With MACE-MPA-0 (machine-learned potential), we obtain for AuAg2MnS4 in No. 121 (+1% biaxial strain in the (001) plane) (remark: doubtful: it relaxed to a cell whose proportions differ from the given one's by over 8%) a total energy per atom referenced to zero strain of 0.518 meV/atom and a ⟨σ_∥⟩ (tension positive) of 0.365 GPa.
With MACE-MPA-0 (machine-learned potential), we obtain for MgHfZnGa in Pmmm (+1.5% biaxial strain in the (010) plane) a total energy per atom referenced to zero strain of 3.248 meV/atom and a ⟨σ_∥⟩ (tension positive) of 1.879 GPa.
With PBEsol+U, we obtain for ordered Mg0.5Zn0.5S in No. 156 (+1% uniaxial strain along [1-100]) a total energy per atom referenced to zero strain of 0.392 meV/atom and a uniaxial stress (tension positive) of 0.684 GPa.
With DFT (PBEsol), we obtain for Cd3PbS4 in No. 8 (+1% biaxial strain in the (100) plane) a total energy per atom referenced to zero strain of 1.160 meV/atom and a ⟨σ_∥⟩ (tension positive) of 0.730 GPa.
With r2SCAN meta-GGA, we obtain for Pb2ScNaO6 in No. 146 (+1% biaxial strain in the (10-10) plane) a total energy per atom referenced to zero strain of 1.520 meV/atom and a ⟨σ_∥⟩ (tension positive) of 1.821 GPa.
With vdW-DF-cx, we obtain for GaBNP in No. 156 (-4.5% biaxial strain in the (10-10) plane, other dimensions held) a total energy per atom referenced to zero strain of 72.31 meV/atom and a ⟨σ_∥⟩ (tension positive) of -23.75 GPa.
Calculations on scheelite-type VScO4 (+1% biaxial strain in the (110) plane) with DFT (PBEsol) yield a total energy per atom referenced to zero strain of 0.823 meV/atom and a ⟨σ_∥⟩ (tension positive) of 1.309 GPa.
Calculations on GaVTa in No. 74 (+1% biaxial strain in the (100) plane) with MACE-MPA-0 (machine-learned potential) yield a total energy per atom referenced to zero strain of 2.985 meV/atom and a ⟨σ_∥⟩ (tension positive) of 3.063 GPa.
With DFT (PBEsol), we obtain for Sn2CaK2S4 in No. 12 (+1.2% biaxial strain in the (100) plane) a total energy per atom referenced to zero strain of 0.815 meV/atom and a ⟨σ_∥⟩ (tension positive) of 0.359 GPa.
With CHGNet 0.3.0 (machine-learned potential), we obtain for Ca6La3SrBa2 in No. 107 (+3% biaxial strain in the (110) plane) a total energy per atom referenced to zero strain of 3.559 meV/atom and a ⟨σ_∥⟩ (tension positive) of 0.459 GPa.
Calculations on ZrSe2 in No. 166 (-0.75% biaxial strain in the (0001) plane) with DFT-LDA yield a total energy per atom referenced to zero strain of 0.998 meV/atom and a ⟨σ_∥⟩ (tension positive) of -0.949 GPa.
Calculations on alpha-Ga2O3 in R-3c (+3% biaxial strain in the (10-10) plane) with GFN1-xTB (tight binding) yield a total energy per atom referenced to zero strain of 6.526 meV/atom and a ⟨σ_∥⟩ (tension positive) of 2.445 GPa.
With DFT (PBEsol), we obtain for Cu2ZnGeTe4 in I-42m (+1.5% uniaxial strain along [100], other dimensions held) a total energy per atom referenced to zero strain of 1.436 meV/atom and a uniaxial stress (tension positive) of 1.144 GPa.
Calculations on In2ScYN4 in No. 160 (-3% uniaxial strain along [0001], other dimensions held) with r2SCAN meta-GGA yield a total energy per atom referenced to zero strain of 13.81 meV/atom and a uniaxial stress (tension positive) of -11.17 GPa.
Calculations on ordered CuZn0.5Cd0.5VO4 in No. 12 (+4.5% biaxial strain in the (001) plane) with DFT (PBEsol) yield a total energy per atom referenced to zero strain of 21.44 meV/atom and a ⟨σ_∥⟩ (tension positive) of 6.599 GPa.
Calculations on scheelite WCaO4 (+0.75% biaxial strain in the (001) plane) with DFT-LDA yield a total energy per atom referenced to zero strain of 0.732 meV/atom and a ⟨σ_∥⟩ (tension positive) of 1.567 GPa.
Calculations on ordered Hg0.8Cd0.2Se0.4Te0.6 in No. 44 (-0.5% biaxial strain in the (010) plane) with Stillinger-Weber (force field) yield a total energy per atom referenced to zero strain of 0.356 meV/atom and a ⟨σ_∥⟩ (tension positive) of -0.360 GPa.
With PET-MAD-S 1.6+D3(BJ) (machine-learned potential), we obtain for InVO4 in Cmcm (+1.5% biaxial strain in the (100) plane, other dimensions held) a total energy per atom referenced to zero strain of 3.084 meV/atom and a ⟨σ_∥⟩ (tension positive) of 2.416 GPa.
Calculations on ZnGaInO4 in No. 160 (+2% uniaxial strain along [0001], other dimensions held) with DFT (PBEsol) yield a total energy per atom referenced to zero strain of 3.653 meV/atom and a uniaxial stress (tension positive) of 4.943 GPa.
With Stillinger-Weber (force field), we obtain for CdZnSe2 in R3m (+2% biaxial strain in the (0001) plane) a total energy per atom referenced to zero strain of 7.898 meV/atom and a ⟨σ_∥⟩ (tension positive) of 2.482 GPa.
Calculations on ordered Ba0.5Sr1.5MgAs2 in No. 8 (-0.75% uniaxial strain along [001]) with r2SCAN meta-GGA yield a total energy per atom referenced to zero strain of 0.246 meV/atom and a uniaxial stress (tension positive) of -0.350 GPa.
With optB88-vdW, we obtain for ordered NaIn0.5Ga0.5H2 in No. 38 (+2.4% uniaxial strain along [001]) a total energy per atom referenced to zero strain of 0.846 meV/atom and a uniaxial stress (tension positive) of 0.839 GPa.
With SCAN, we obtain for CdTe (+1.12% shear strain between [001] and [110]) a total energy per atom referenced to zero strain of 0.175 meV/atom and a τ of 0.182 GPa.
With DFT (PBEsol), we obtain for AlTlLi2Se4 in No. 82 (-3% biaxial strain in the (001) plane, other dimensions held) a total energy per atom referenced to zero strain of 10.59 meV/atom and a ⟨σ_∥⟩ (tension positive) of -2.446 GPa.